Simulation summary

1. titanium mononitride (P63/mmc): DFT-r2SCAN density 4.618 g/cm3, nearest-neighbor distance averaged over all atoms 2.016 Å, cell length a 3.491 Å, unit-cell parameter c 4.215 Å, ⟨d⟩ from the Ti site to its 4 NNs 2.039 Å [experiment: TiN (Fm-3m): density = 5.43 g/cm³ (theoretical density)]